1. MnFeSe2 in P-3m1, (11-20) face, slab thickness = 5.7 Å: PET-OMat-S (machine-learned potential) surface energy γ 0.5 J m-2
2. BaNa2S2 in P-3m1, (11-20) face, slab thickness = 6.8 Å: MACE-MPA-0 (machine-learned potential) surface energy γ 0.5 J m-2
3. Sr2Ca2Sb2O in Imm2, neutral vacancy on the Sr sublattice (10-fold site), 35-site supercell, all Δμ = 0 relative to the elemental phases: r2SCAN (remark: doubtful: it includes the strain energy of another functional's geometry) defect formation energy 4.4 eV
4. CoAgAs4 in R-3m, Ge substituting for As (10-fold site), 25% Ge: r2SCAN average DOS within approximately ±0.4 eV of the Fermi level 0.489 states/eV per atom
5. ordered Ba0.5Sr0.5ZnGe in P-6m2, neutral vacancy on the Ba sublattice, calculated in a cell of 24 atoms: WC average DOS within approximately ±0.4 eV of the Fermi level 0.426 states/eV per atom
6. ordered Mg0.1Cd0.1Zn0.8Se in Pm: r2SCAN+rVV10 hole conductivity effective mass (directional harmonic mean) 0.339 m0
7. Hf2Au in I4/mmm, (110) surface, 11.3 Å film: PBE average DOS within approximately ±0.2 eV of the Fermi level 1.098 states/eV per atom
8. ordered SbSBr0.25I0.75 in Pm, neutral vacancy on the S sublattice (site 1 of 4), calculated in a cell of 24 atoms: PBE0 calculated largest gap near E_F 2.763 eV, calculated occupied-unoccupied gap 2.763 eV
9. ordered Zr0.25Ti0.75Si2 in Amm2, Ge at the Si position (next to 2 Si, 4 Ti and 2 Zr), substituted fraction x = 1/24: PET-OMat-S (machine-learned potential) substitution energy E_sub 0.3 eV
10. MnP-type PtGe in Pnma, (001) surface, 15.2 Å film: PET-MAD-S 1.6 (machine-learned potential) surface energy γ 1.2 J m-2
11. Ti2BSn in P63/mmc, neutral vacancy on the B sublattice, 32-site supercell, all Δμ = 0 relative to the elemental phases: PBE (remark: doubtful: it includes the strain energy of another functional's geometry) defect formation energy 1.9 eV
12. WMo2Si6 in C222, (001) surface, 19.7 Å film: SCAN (remark: doubtful: it includes the strain energy of another functional's geometry) surface energy γ 2.2 J m-2
13. zinc blende GaAs, (110) face, slab thickness = 4.1 Å: rSCAN E_vac − E_VBM 5.6 eV; vs lab value: ionisation energy 5.5 eV (zinc blende, single crystal, (110) face, cleaved in UHV)
14. Sc3Al2N5 in C2/m, neutral Al-on-Sc antisite (site 1 of 2), 30-atom cell, from the pure elements: r2SCAN (remark: doubtful: it includes the strain energy of another functional's geometry) defect formation energy 1.5 eV
15. V6IrCo in Pm-3: TPSS average DOS within approximately ±0.4 eV of the Fermi level 0.907 states/eV per atom
16. ZrSnS3Se in P3m1, In substituting for Sn, 1 in 4: PBE+D3(BJ) calculated occupied-unoccupied gap 0.000 eV
17. Sn4As3 in R-3m, neutral vacancy on the Sn sublattice (6-fold site), calculated in a cell of 28 atoms: optB88-vdW average DOS within approximately ±0.4 eV of the Fermi level 0.364 states/eV per atom
18. ordered Ge0.75Si0.25O2 in Pmmm, Sb at the Ge position (site 3 of 3), substituted fraction x = 1/12: r2SCAN a-axis length 2.862 Å, lattice constant b 6.202 Å, cell parameter along the c axis 6.245 Å, per-atom volume change ΔV/V_0 3.192 %
19. HfZrCrN3 in P3m1, neutral vacancy on the N sublattice (next to 3 Cr and 3 Hf), 36-site supercell, all Δμ = 0 relative to the elemental phases: SevenNet-0 (machine-learned potential) defect formation energy 2.1 eV
20. HfSnO4 in I41md, (110) face, slab thickness = 9.6 Å: PBE electron affinity 5.4 eV
21. BP in P3m1, C at the P position (site 1 of 2), substituted fraction x = 1/18: LDA (remark: doubtful) total magnetization of the cell 0.258 μ_B, maximum local spin moment 0.006 μ_B
22. ordered Mg1.5Zn0.5SnO4 in R-3m: MACE-MPA-0 (machine-learned potential) G_Hill 63.72 GPa, polycrystalline Young's modulus (Hill) 167.4 GPa, highest phonon frequency at q = 0 for the cell used in the calculation 662.3 cm⁻¹, ΔH_mix relative to Zn2SnO4 (Fd-3m) and Mg2SnO4 (Fd-3m) -4.887 meV/atom, ν_H 0.313, polycrystalline longitudinal sound velocity 6.778 km s⁻¹
23. CdP2 in Pna21, (010) face, slab thickness = 11.0 Å: r2SCAN+D4 electron affinity 3.8 eV
24. ordered Ge0.375Sn0.625 in Cm: PBE average DOS within approximately ±0.4 eV of the Fermi level 0.107 states/eV per atom